Simulation summary

| crystal | space group | system | theory | remark | result |
|---|---|---|---|---|---|
| hafnium(IV) telluride | P-3m1 | under -2% of biaxial strain in the (0001) plane | LDA | - | density of states within about 0.4 eV of the Fermi level 0.323 states/eV per atom |
| WMo3Se2Te6 | - | neutral Mo vacancy (next to 2 Mo, 1 Se and 5 Te) in a sheet, 24-atom cell | rVV10 | - | density of states within about 0.4 eV of the Fermi level 0.409 states/eV per atom |
| CuPt2Co | Pmmm | palladium on the platinum site (Pd_Pt), 25% Pd | PBEsol | - | density of states within about 0.4 eV of the Fermi level 0.961 states/eV per atom; spin polarisation near the Fermi level -50.82 %; net spin moment of the cell 5.209 μB; largest spin moment on one atom 1.992 μB |
| HfZrSe2Te2 | Pm | neutral Se interstitial, 24-atom cell | PBE+D3(BJ) | - | density of states within about 0.4 eV of the Fermi level 0.356 states/eV per atom |
| Ti2SiGe | C2/m | neutral Si-on-Ti antisite, 28-atom cell | r²SCAN | - | density of states within about 0.4 eV of the Fermi level 0.543 states/eV per atom |
| Sr2Cu3O4Br2 | I4/mmm | N substituting for O, 25% N | PBEsol | doubtful | density of states within about 0.4 eV of the Fermi level 0.386 states/eV per atom; net spin moment of the cell 0.002 μB; largest spin moment on one atom 0.000 μB |
| Hf2CN | R-3m | neutral carbon on the nitrogen site (C_N), 28-atom cell | PW91 | - | density of states within about 0.4 eV of the Fermi level 0.220 states/eV per atom |
| TiC | R-3m | neutral C vacancy, under +3% of biaxial strain in the (111) plane, 32-atom cell | PBEsol | - | density of states within about 0.4 eV of the Fermi level 0.246 states/eV per atom |
| ordered W0.5Mo0.5Al5 | P312 | neutral vacancy on the aluminum sublattice (V_Al) (site 3 of 5), 36-atom cell | LDA | - | density of states within about 0.4 eV of the Fermi level 0.287 states/eV per atom |
| GeSb2Se2Te2 | R-3m | bismuth on the selenium site (Bi_Se), 1 in 8 | optB88-vdW | - | density of states within about 0.4 eV of the Fermi level 0.359 states/eV per atom |
| NbVO4 | Cmmm | - | r²SCAN | - | density of states within about 0.4 eV of the Fermi level 0.417 states/eV per atom; spin polarisation near the Fermi level 84.43 %; largest spin moment on one atom 1.340 μB |
| TaMo3S8 | P-6m2 | N substituting for S (site 1 of 4), 12.5% N | PBEsol | - | density of states within about 0.4 eV of the Fermi level 0.063 states/eV per atom |
| Co3PdSi8 | Cmmm | neutral nitrogen in an interstitial position (N_i), 24-atom cell | LDA | - | density of states within about 0.4 eV of the Fermi level 0.240 states/eV per atom |
| Co4NbTi | F-43m | nickel on the cobalt site (Ni_Co), 1 in 16 | r²SCAN+rVV10 | - | density of states within about 0.4 eV of the Fermi level 1.241 states/eV per atom; spin polarisation near the Fermi level -0.82 %; largest spin moment on one atom 1.517 μB |
| Al2ZrHf5N2 | Cm | - | PBE | - | density of states within about 0.4 eV of the Fermi level 0.483 states/eV per atom |
| FeMnSr2O6 | Fm-3m | chromium on the manganese site (Cr_Mn), 1 in 4 | PBE | doubtful | density of states within about 0.4 eV of the Fermi level 0.346 states/eV per atom; spin polarisation near the Fermi level 5.32 %; net spin moment of the cell 22.89 μB; largest spin moment on one atom 2.955 μB |
| RuIr3 | Imm2 | - | PBEsol | - | density of states within about 0.4 eV of the Fermi level 1.059 states/eV per atom; Drude plasma energy (mean over directions) 8.075 eV; resistivity times mean free path, ρλ (mean over directions) 4.557 10⁻¹⁶ Ω m²; energy of mixing from Ru and Ir in the P63/mmc structure -51.62 meV/atom |
| TaSiC2 | P3m1 | neutral H interstitial, 32-atom cell | PBE | - | density of states within about 0.4 eV of the Fermi level 0.253 states/eV per atom |
| alpha-Pd3Mg | - | cadmium on the palladium site (Cd_Pd) (site 1 of 3), 8.33% Cd | LAK | doubtful | density of states within about 0.4 eV of the Fermi level 0.457 states/eV per atom |
| VInO3 | R32 | fluorine on the oxygen site (F_O) (2-fold site), 4.17% F | PW91 | - | density of states within about 0.4 eV of the Fermi level 0.439 states/eV per atom; spin polarisation near the Fermi level 96.94 %; net spin moment of the cell 16.93 μB; largest spin moment on one atom 2.008 μB |
| WCu | P4/nmm | - | vdW-DF-cx | - | density of states within about 0.4 eV of the Fermi level 0.621 states/eV per atom |
| Ni5Pt3PdFe3 | Pmmm | copper on the nickel site (Cu_Ni) (site 1 of 3), 20% Cu | PW91 | - | density of states within about 0.4 eV of the Fermi level 0.928 states/eV per atom; spin polarisation near the Fermi level -51.22 %; net spin moment of the cell 12.89 μB; largest spin moment on one atom 3.048 μB |
| Ti4V3MoN4 | Pmm2 | - | LDA (VWN) | - | density of states within about 0.4 eV of the Fermi level 0.689 states/eV per atom |
| Pd2Si | P-62m | - | PBE | - | density of states within about 0.4 eV of the Fermi level 0.207 states/eV per atom |